AgBiS2 (space group R-3m), +3.6% uniaxial strain along [11-20] | GGA-PBEsol | lowest optical phonon at the zone centre (negative if imaginary): 59.16 cm⁻¹
Y4Bi3Sb (space group Pm-3m, cubic), sheared by +3% between the [110] and [001] axes | GGA-PBE | lowest optical phonon at the zone centre (negative if imaginary): 47.55 cm⁻¹
TaNbC (space group P-3m1), -1.5% biaxial strain in the (11-20) plane | PET-OMat-S (machine-learned potential) | lowest optical phonon at the zone centre (negative if imaginary): 58.16 cm⁻¹
hexagonal potassium bismuthide (space group P6_3/mmc, hexagonal) | GGA-PBE | lowest optical phonon at the zone centre (negative if imaginary): 27.43 cm⁻¹
Pd2Pt3 (space group I4/mmm, tetragonal) | SevenNet-0 (machine-learned potential) | lowest optical phonon at the zone centre (negative if imaginary): 52.11 cm⁻¹
CsK4 (space group C2/m, monoclinic) | DFT-LDA | lowest optical phonon at the zone centre (negative if imaginary): 20.12 cm⁻¹
InGaB2N4 (space group P-42m, tetragonal) | PET-OMAD-S+D3(BJ) (machine-learned potential) | lowest optical phonon at the zone centre (negative if imaginary): 180.5 cm⁻¹
CoCu2 (space group I4/mmm, tetragonal) | GGA-PBEsol | lowest optical phonon at the zone centre (negative if imaginary): 154.6 cm⁻¹
InGaP2 (space group P3m1, trigonal) | r²SCAN | lowest optical phonon at the zone centre (negative if imaginary): 65.31 cm⁻¹
antimony(III) telluride (space group R-3m, rhombohedral), (0001)-plane biaxial strain: -0.5% | PBE+D3(BJ) | lowest optical phonon at the zone centre (negative if imaginary): 51.97 cm⁻¹
rutile niobium dioxide (space group P4_2/mnm, tetragonal) | r²SCAN | lowest optical phonon at the zone centre (negative if imaginary): 103.4 cm⁻¹
HgCd3S4 (space group P3m1, trigonal), at the lattice parameters of HgZn3S4 | GGA-PBE | lowest optical phonon at the zone centre (negative if imaginary): -29.66 cm⁻¹